We ran binary-encounter-Bethe (BEB) theory on G0W0 levels//ωB97X-D3(BJ) on gaseous Co(NH2)(iPr-amd) (name: amido(N,N'-diisopropylacetamidinato)cobalt) (remark: not checked against measurements) and found that its total electron-impact ionization cross section at 50 eV is 31.1 Å², its total electron-impact ionization cross section at 70 eV is 33.4 Å², its total electron-impact ionization cross section at 100 eV is 33.0 Å², its total electron-impact ionization cross section at 200 eV is 27.1 Å², its total electron-impact ionization cross section at 500 eV is 16.4 Å² and its total electron-impact ionization cross section at 1000 eV is 10.1 Å².

We ran binary-encounter-Bethe (BEB) theory on G0W0 levels//ωB97X-D3(BJ) on gaseous MnI(CO) (name: carbonyliodomanganese) (remark: not checked against measurements) and found that its total electron-impact ionization cross section at 50 eV is 11.9 Å², its total electron-impact ionization cross section at 70 eV is 12.3 Å², its total electron-impact ionization cross section at 100 eV is 11.9 Å², its total electron-impact ionization cross section at 200 eV is 9.61 Å², its total electron-impact ionization cross section at 500 eV is 5.82 Å² and its total electron-impact ionization cross section at 1000 eV is 3.59 Å².